Simulation summary

With SevenNet-0+D3(BJ) (machine-learned potential), we obtain for Ge at the Al position in a sheet of MgAl2Se4 (1 of 8 replaced) a substitution energy of 1.7 eV.
Calculations on the neutral Hf vacancy (site 1 of 4) in a sheet of Hf4TiSSe9 (periodic cell with 30 atoms) with rSCAN (remark: doubtful) yield a work function of 6.1 eV.
With DFT-HSE06, we obtain for a neutral Cr vacancy (6-fold site) in KCr3O8 (P-1) (36-atom cell) a mean outward shift of the defect site's first shell of neighbours of 0.336 Å and a largest shift of a host atom of 0.600 Å.
Calculations on Zr2Ti2Fe2As3 (Amm2, orthorhombic) with PET-OMat-S (machine-learned potential) (remark: doubtful: it relaxed to a cell whose proportions differ from the given one's by over 8%) yield a transverse speed of sound in a polycrystal of 3.218 km/s and an elastic Debye temperature of 424.3 K.